aqueous scission of the Si-Si bond in Si(OH)F-Si by HF together with H₃O⁺ on the edge of a 10-atom silicon cage terminated with H, a cluster model of Si (100), 3 further explicit waters, etchant at 1 mol/L, its parts already together, associative path; PBE0-D3(BJ)/SMD//B3LYP-D4 (remark: this method missed its lab check); Gibbs energy of the reactant complex relative to the separated reactants (25 °C) 19.3 kJ/mol; Gibbs energy of the first transition state relative to the separated reactants (Si-F forms and H transfer, 25 °C) 61.2 kJ/mol; Gibbs energy of the first intermediate relative to the separated reactants (adduct, 25 °C) 42.9 kJ/mol; Gibbs energy of the second transition state relative to the separated reactants (Si-Si breaks and H transfer, 25 °C) 91.3 kJ/mol; Gibbs energy of the second intermediate relative to the separated reactants (with the bond broken and a new group on the center, 25 °C) 76.8 kJ/mol; Gibbs energy of the product complex relative to the separated reactants (25 °C) -64.2 kJ/mol
breaking in water of the tungsten–oxygen bond of WO₂(OH)-OWO₂OH, a cluster mimicking WO₃, by NH₂OH binding through its own oxygen, 3 further explicit waters, etchant at 1 mol/L, a path on which the metal first binds the new group; ωB97M-V/SMD//B3LYP-D4 (remark: this method missed its lab check; includes the metal's uptake of water; the metal may hold too few waters; forms with a further bridge, which can be much lower, were left out); Gibbs energy of the reactant complex relative to the separated reactants (25 °C) -54.4 kJ/mol; Gibbs energy of the first transition state relative to the separated reactants (W-O forms and H transfer, 25 °C) -39.7 kJ/mol; Gibbs energy of the intermediate relative to the separated reactants (with the bond whole and a new group other than water on the metal, 25 °C) -71.0 kJ/mol; Gibbs energy of the second transition state relative to the separated reactants (W-O breaks, 25 °C) -29.2 kJ/mol; Gibbs energy of the product complex relative to the separated reactants (25 °C) -33.3 kJ/mol
the aqueous oxidation of the Si-H bond of Si(SiH3)2F-H (a cluster model of silicon) by H2O2 with HCl, 3 further explicit waters, etchant at 1 mol/L, its parts already together, multistep oxidation; r2SCAN-D4/SMD//B3LYP-D4 (remark: this method missed its lab check); Gibbs energy of the reactant complex relative to the separated reactants (25 °C) 16.6 kJ/mol; Gibbs energy of the intermediate relative to the separated reactants (adduct, 25 °C) 60.8 kJ/mol; Gibbs energy of the second transition state relative to the separated reactants (H-O forms, Si-H breaks and O-O breaks, 25 °C) 75.6 kJ/mol; Gibbs energy of the product complex relative to the separated reactants (25 °C) -428.8 kJ/mol
HF-induced Ge-Ge bond breaking in Ge(GeH₃)(OH)₂-GeH₃ (a germanium cluster model) in water, 1 further explicit water, etchant at 1 mol/L, direct path with no adduct; ωB97M-V/SMD//B3LYP-D4 (remark: this method missed its lab check); Gibbs energy of the reactant complex relative to the separated reactants (25 °C) 15.9 kJ/mol; Gibbs energy of the first transition state relative to the separated reactants (Ge-F forms, Ge-Ge breaks and H transfer, 25 °C) 176.7 kJ/mol; Gibbs energy of the intermediate relative to the separated reactants (with the bond broken and a new group on the center, 25 °C) 144.1 kJ/mol; Gibbs energy of the second transition state relative to the separated reactants (H transfer, 25 °C) 144.2 kJ/mol; Gibbs energy of the product complex relative to the separated reactants (25 °C) -13.3 kJ/mol
aqueous cleavage of the B-O bond of B(OH)F-OSi(OH)3 (a cluster model of borosilicate glass) by HO2⁻ (keeping its O-O bond), 3 further explicit waters, etchant at 1 mol/L, associative path; ωB97M-V/C-PCM//B3LYP-D4 (remark: this method missed its lab check); Gibbs energy of the reactant complex relative to the separated reactants (25 °C) -31.3 kJ/mol; Gibbs energy of the first transition state relative to the separated reactants (B-O forms and H transfer, 25 °C) -17.8 kJ/mol; Gibbs energy of the intermediate relative to the separated reactants (adduct, 25 °C) -80.2 kJ/mol; Gibbs energy of the second transition state relative to the separated reactants (B-O breaks, 25 °C) 4.7 kJ/mol; Gibbs energy of the product complex relative to the separated reactants (25 °C) -59.7 kJ/mol
the aqueous cleavage of the Si-O bond of SiH(CH3)2-OSiH3 (a cluster model of a silylated oxide or low-k film) by OH⁻, 3 further explicit waters, etchant at 1 mol/L, associative path; ωB97M-V/C-PCM//B3LYP-D4 (remark: this method missed its lab check); Gibbs energy of the reactant complex relative to the separated reactants (25 °C) 47.4 kJ/mol; Gibbs energy of the first transition state relative to the separated reactants (Si-O forms, 25 °C) 53.8 kJ/mol; Gibbs energy of the intermediate relative to the separated reactants (adduct, 25 °C) 37.0 kJ/mol; Gibbs energy of the second transition state relative to the separated reactants (Si-O breaks, 25 °C) 47.1 kJ/mol; Gibbs energy of the product complex relative to the separated reactants (25 °C) 4.3 kJ/mol
the aqueous oxidation of the Si-H bond of SiH(GeH3)2-H (a cluster model of SiGe) by H2O2 with HCl, 3 further explicit waters, etchant at 1 mol/L, its parts already together, one-step oxidation; LC-ωPBE-D3(BJ)/SMD//B3LYP-D4 (remark: this method missed its lab check); Gibbs energy of the reactant complex relative to the separated reactants (25 °C) 30.6 kJ/mol; Gibbs energy of the transition state relative to the separated reactants (Si-O forms, H-O forms, Si-H breaks, O-O breaks and H transfer, 25 °C) 162.2 kJ/mol; Gibbs energy of the product complex relative to the separated reactants (25 °C) -405.9 kJ/mol
aqueous hydrolysis of the silicon–nitrogen bond by H2O in silicon nitride modeled as the SiF₃-NHSi(OH)₃ cluster, 3 further explicit waters, in pure water, associative path; ωB97M-V/SMD//B3LYP-D4 (remark: this method missed its lab check); Gibbs energy of the reactant complex relative to the separated reactants (25 °C) 5.6 kJ/mol; Gibbs energy of the first transition state relative to the separated reactants (Si-O forms, 25 °C) 17.9 kJ/mol; Gibbs energy of the first intermediate relative to the separated reactants (adduct, 25 °C) 2.7 kJ/mol; Gibbs energy of the second intermediate relative to the separated reactants (adduct, 25 °C) 9.3 kJ/mol; Gibbs energy of the third transition state relative to the separated reactants (H transfer, 25 °C) 16.8 kJ/mol; Gibbs energy of the third intermediate relative to the separated reactants (adduct, 25 °C) -15.1 kJ/mol